DFT results

At the ωB97M-V//ωB97X-D3(BJ) level, the fragmentation pathway [SiH3Cl]⁺ → SiH2Cl + [H]⁺ (gas phase) (remark: not checked against measurements) shows a D(0 K) of 6.16 eV. At the r²SCAN level, a Zn atom (bonded to 4 O; 3.36 Å from the defect) at interstitial H (charge -1; as a hydroxyl; nearest metals Ga at 2.4 Å, Zn at 2.6 Å, In at 2.6 Å, Ga at 3.0 Å and Ga at 3.1 Å) in a-InGaZnO4 at a low density of 4.75 g/cm³ (remark: such values missed their lab check; a learned potential made the glass; metals trap two of the electrons, and in HSE06 such forms are almost never as stable as charge +1; includes a lasting rearrangement of the glass) shows a QCC C_Q for Zn-67 of 6.8 MHz and a ηQ of 0.42. According to r2SCAN+rVV10//rev-vdW-DF2, Ru(tmm)(CO)3 adsorbed on Ru(0001) (tmm: trimethylenemethane) (remark: the same calculation in rev-vdW-DF2 missed its lab check on binding energies; some starts fell apart, so it may be short-lived) has a ΔG_ads (harmonic approximation, 200 °C, 10 Pa) of -2.67 eV, a ΔG_ads (harmonic approximation, 300 °C, 10 Pa) of -2.37 eV and a ΔG_ads (harmonic approximation, 400 °C, 10 Pa) of -2.08 eV. At the r2SCAN+rVV10 level, monoclinic (P21/c) Hf0.5Zr0.5O2 with Ce on 6.25% of the cation sites (clamped to the polar phase's (001) plane at -2% biaxial strain, in its own lowest orientation, one quasi-random Hf15Zr15Ce2O64 cell) shows a mean Bader charge on Ce atoms of 2.40 e, a mean Bader charge on Hf atoms of 2.71 e, a mean Bader charge on Zr atoms of 2.68 e and a mean Bader charge on O atoms of -1.34 e. According to HSE, a Si atom (bonded to 1 H at 1.47 Å and 3 O at 1.59 to 1.69 Å; bonded to the added H; 0.1 Å into the amorphous Al2O3 from the interface) at an O vacancy with added H (charge +1; 0.3 Å into the amorphous Al2O3 from the interface) in a stack of amorphous Al2O3 film on amorphous SiO2 (remark: one small model of the interface; includes a wider rearrangement of the stack) has a Si IAO charge (ground state) of 1.54 e. At the r2SCAN+rVV10 level, a free-standing (112) slab of tetragonal (P42/nmc) Hf0.5Zr0.5O2 with 8 cation layers (layered order with alternate Hf and Zr planes, 3.6 × 3.6 × 5.2 Å reference cell for indices, -3% biaxial lattice strain, no surface passivation) (remark: not checked against measurements; the film left that phase as it relaxed, and what it became depends on the search) shows an excess stress per surface in the direction of the 4.91 Å cell edge (positive values tensile) of 1.42 N/m, an excess stress per surface transverse to the 4.91 Å cell edge (positive values tensile) of 12.58 N/m and an absolute in-plane excess shear stress per surface parallel to the 4.91 Å cell edge of 0.01 N/m. At the RPBE level, Ti segregant at the O-terminated Ir(111)/SiO2(0001) coincidence interface (SiO2 as α-quartz) (interfacial solute density of one atom per 0.83 nm², 13:4 surface cells in coincidence at 13.9°, SiO2 side strained by -0.4% and -0.4%) (remark: not checked against measurements; an idealized interface, with no sites tried inside the SiO2; the partner has distorted) shows a solute binding energy at the most stable site relative to a substitutional site in bulk Ir, negative if bound of -2.36 eV. At the GGA-PBEsol level, wurtzite GaN with Li on 12.5% of the cation sites and Ta on 12.5% of the cation sites (stress-free, one quasi-random Ga36Li6Ta6N48 cell, single domain) (remark: the same calculation in r2SCAN+rVV10 missed its lab check; the gap is narrow, which makes responses unsure; functionals disagree widely) shows a 33 component of the piezoelectric strain tensor d of -0.2 pm/V and an effective d33,f of a film clamped by its substrate, along c of -1.40 pm/V. At the rev-vdW-DF2 level, an adatom of Au on free-standing monolayer 2H-WSe2 (remark: its spin or shape changed in this method; such values missed their lab check) shows an E(+/0) - E_VBM of -0.10 eV, an E_CBM - E(+/0) of 1.70 eV, a position of the +1/0 defect transition level relative to E_vac of -5.41 eV, an E(0/-) - E_VBM of 1.13 eV, an E_CBM - E(0/-) of 0.47 eV and a position of the 0/-1 defect transition level relative to E_vac of -4.19 eV. According to r2SCAN on PBEsol geometries, randomly distributed Zr vacancies in zirconium silicide (ZrSi2) [Cmcm] (2.9 defects per 100 lattice sites, i.e. 9% of the Zr sublattice) has a rough proportion of the projected density of states (PDOS) at the Fermi energy due to zirconium of 62 % and a rough proportion of the projected density of states (PDOS) at the Fermi energy due to silicon of 38 %. At the r2SCAN+rVV10 level, SiCl4 on AlN(0001), top Al atoms three-quarters OH-terminated and one-quarter H2O-terminated (molecularly adsorbed at 1.00 per nm²) (remark: partly dissociated, with a bond stretched by over 18%; the slab has an unscreened polarization field; the surface is metastable, as it has a lower form; a bond of the surface opens) shows a distortion energy of the surface on adsorption of 3.35 eV, an adsorbate deformation energy of 4.26 eV, an interaction energy (E_int) of the distorted fragments, adsorbate and surface of -8.30 eV, an adsorption energy contribution from nonlocal vdW correlation of -0.46 eV, a change in zero-point vibrational energy on adsorption of 0.03 eV and a largest harmonic wavenumber of the adsorbed species of 1023 cm^-1. At the CCSD(T)//PBE0-D3(BJ) level, the gas-phase reaction SiCl2(OMe2) → SiCl2 + Me2O (remark: not checked against measurements) shows a bond dissociation enthalpy, ΔH_298 of 63.3 kJ mol⁻¹. According to DFT-LDA, monoclinic Hf0.5Zr0.5O2, space group P21/c, doped with gallium (6.25% of cation sites) and containing 1.56% compensating oxygen vacancies (coherent with the (001) plane of the polar phase at 0% biaxial strain, in its own most stable orientation, one SQS supercell (Hf15Zr15Ga2O63)) (remark: not checked against measurements) has a minimum pseudocubic lattice parameter of 4.986 Å, a bpc (apc ≤ bpc ≤ cpc) of 5.185 Å and a largest pseudocubic lattice parameter of 5.218 Å. At the transition-state theory on rev-vdW-DF2//r2SCAN+rVV10 level, GeCl4 adsorbed on amorphous Al2O3 with 7.2 OH per nm² (1.11 nm² cell) (remark: not checked against measurements; includes a surface proton's move; one patch of a glass that a learned potential made; the slab has a lower form) shows an Arrhenius activation energy for molecular desorption (250 °C) of 0.57 eV, a 150 °C rate constant for desorption as the intact molecule, as log10(k/s⁻¹) of 10.3, a 250 °C rate constant for desorption as the intact molecule, as log10(k/s⁻¹) of 11.6, a 350 °C rate constant for desorption as the intact molecule, as log10(k/s⁻¹) of 12.5 and a 450 °C rate constant for desorption as the intact molecule, as log10(k/s⁻¹) of 13.1. According to BEEF-vdW on rev-vdW-DF2 geometries, an ordered monolayer of the thiol C12H26S (R-SH → RS* + ½ H2, R = dodecyl) on clean iridium (111) surface (areal density 4.49 nm⁻², 2-molecule supercell) (remark: not checked against measurements) has a bare-surface work function Φ0 of 5.72 eV. According to binary-encounter-Bethe (BEB) theory on Hartree-Fock orbitals with an ωB97M-V threshold, gaseous CoI (name: cobalt monoiodide) (remark: not checked against measurements; Hartree-Fock's electronic state may differ from DFT's) has a σ_ion (total, electron impact, 70 eV) of 8.67 Å², a σ_ion (total, electron impact, 100 eV) of 8.01 Å², a σ_ion (total, electron impact, 200 eV) of 6.11 Å², a σ_ion (total, electron impact, 500 eV) of 3.61 Å² and a σ_ion (total, electron impact, 1000 eV) of 2.22 Å².